First-principles data

Formula  Space group  System  Theory  Seebeck coefficient at 300 K (doping 1e+18 per cm³) [μV/K]  Seebeck coefficient at 300 K (doping 1e+19 per cm³) [μV/K]  Seebeck coefficient at 300 K (doping 1e+20 per cm³) [μV/K]  Seebeck coefficient at 300 K (doping 1e+21 per cm³) [μV/K]
Li8PtO6  R-3  electrons  r²SCAN with spin–orbit coupling  -743  -545  -348  -160
chalcopyrite CuBSe2  I-42d  holes  HSE06 with spin–orbit coupling  405  220  96  52
Ca$_{2}$Al$_{2}$O$_{5}$  No. 46  holes  HSE06 with spin–orbit coupling  591  393  196  40
GaF$_{2}$  No. 15  holes  r²SCAN with spin–orbit coupling  611  414  223  64